Computed values

Calculations on SrBi2Al2O7 [R32] with r2SCAN yield a formation energy from the elements of -2.42 eV atom⁻¹.
With rev-vdW-DF2, we obtain for MnPt8 [I4/mmm] (remark: doubtful: it includes the strain energy of another functional's geometry) a formation energy from the elements of -0.15 eV atom⁻¹.
With PET-OMat-S (machine-learned potential), we obtain for Nb2S5 [C2/c] a formation energy from the elements of -0.68 eV atom⁻¹.
Calculations on Al2In2AsSb3 [C2] with HSE06 yield a formation energy from the elements of -0.30 eV atom⁻¹.
Calculations on Zr2Pt3Al [R-3m] with HSE06 yield a formation energy from the elements of -1.11 eV atom⁻¹.
With rVV10, we obtain for LaRhNiGa2 [I-4m2] a formation energy from the elements of -0.62 eV atom⁻¹.
With LDA, we obtain for Y3ScAs3S [Amm2] (remark: doubtful: it includes the strain energy of another functional's geometry) a formation energy from the elements of -1.80 eV atom⁻¹.
With r²SCAN+SOC, we obtain for Y2HfP3 [P-3m1] a formation energy from the elements of -1.73 eV atom⁻¹.
Calculations on Sb8Te5S7 [Pm] with rev-vdW-DF2 (remark: doubtful: it includes the strain energy of another functional's geometry) yield a formation energy from the elements of -0.22 eV atom⁻¹.
With AM05, we obtain for LiCa2AlO4 [I-42m] (remark: doubtful: it includes the strain energy of another functional's geometry) a formation energy from the elements of -2.70 eV atom⁻¹.
Calculations on Co2TaSi3 [P-4m2] with r2SCAN yield a formation energy from the elements of -0.40 eV atom⁻¹.
Calculations on Ba2Al3GaO8 [P1] with r2SCAN yield a formation energy from the elements of -3.10 eV atom⁻¹.
Calculations on Y2In3Ga3N8 [P3m1] with LDA (remark: doubtful: it includes the strain energy of another functional's geometry) yield a formation energy from the elements of -0.73 eV atom⁻¹.
Calculations on InGa4PAs4 [R3m] with r2SCAN yield a formation energy from the elements of -0.42 eV atom⁻¹.
With PBEsol, we obtain for Ta2MoN3 [R32] a formation energy from the elements of -1.06 eV atom⁻¹.
With AM05, we obtain for InGaAl2Sb2As2 [Cm] (remark: doubtful: it includes the strain energy of another functional's geometry) a formation energy from the elements of -0.18 eV atom⁻¹.